DFT results

compound  space group  system  functional  remark  result
B2OsPu  Pnma  -  DFT (PBEsol)  -  average DOS within approximately ±0.4 eV of the Fermi level 1.306 states/eV per atom; spin polarisation near the Fermi level 78.93 %; largest local spin magnetic moment μ_spin 4.001 μ_B
L12 AgCu3  -  (1 1 1) surface plane, 4.3 Å film  WC  doubtful: it includes the strain energy of another functional's geometry  surface energy γ 1.36 J m⁻²
ordered Ir3Te7.5Se0.5  P-1  far pair  DFT (PBEsol)  -  average DOS within approximately ±0.4 eV of the Fermi level 0.328 states/eV per atom; E_int of the pair (< 0 for attraction) 0.001 eV
Hf2S4Se6Sn3  P3m1  neutral vacancy on the Hf sublattice (next to 6 S), 45-atom cell, from the pure elements  vdW-DF-cx  doubtful: it includes the strain energy of another functional's geometry  energy of formation 8.64 eV
C3N2Zr6  C2/m  neutral vacancy on the N sublattice, 33-atom cell  DFT (r2SCAN)  -  average nearest-neighbor outward relaxation at the defect site 0.071 Å; largest displacement of a host atom 0.085 Å
TiTa2W2Mo4  C2/m  (100) surface, 19.2 Å film  HISS  doubtful: it includes the strain energy of another functional's geometry  surface energy γ 3.56 J m⁻²
Ag3Au2  Immm  (0 0 1) surface plane, 14.3 Å film  DFT (PBEsol)  doubtful  work function φ 4.35 eV
ordered Sn0.5Si0.5O2  C222_1  -  DFT (PBEsol)  -  Voigt–Reuss–Hill shear modulus 15.79 GPa; modulus of elasticity (Hill average) 30.52 GPa; Poisson's ratio (Voigt–Reuss–Hill average) -0.034; polycrystalline longitudinal elastic wave velocity vl 2.918 km s⁻¹; speed of sound (shear waves, polycrystal) 2.097 km s⁻¹; θD from the mean sound velocity 266.6 K
In6MgSn2  P-3m1  (11-20) surface plane, 5.2 Å film  MACE-MPA-0 (machine-learned potential)  -  surface energy γ 0.32 J m⁻²
Br6CsRbSn  F-43m  -  DFT (PBEsol)  -  average electron effective mass 0.32 mₑ
BiSiTe3  P-31m  atomically thin sheet, 1 layer  HSE06+D3  -  average electron effective mass 0.14 mₑ
Co6Fe5Si  Immm  (0 0 1) surface plane, 17.7 Å film  DFT (r2SCAN)  -  surface energy γ 2.76 J m⁻²
SiTe  P-3m1  sheet, 4 layers  MS-PBEl  -  work function φ 3.68 eV
beta-magnesium molybdate  C2/m  Si on the Mg site (site 2 of 2), 1 in 4  r²SCAN+rVV10  -  total magnetic moment per cell 0.000 μ_B; largest local spin magnetic moment μ_spin 0.420 μ_B
AgInZn  P3m1  Mg on the In site, 1 in 9  HISS  doubtful  average DOS within approximately ±0.4 eV of the Fermi level 0.249 states/eV per atom
LaNa2STe3Y  Pm  -  DFT (PBEsol)  -  calculated density 4.749 g/cc; mean NN distance 2.974 Å; a 7.559 Å; b lattice parameter 4.363 Å; lattice constant c 7.676 Å; conventional unit cell angle β 108.0 degrees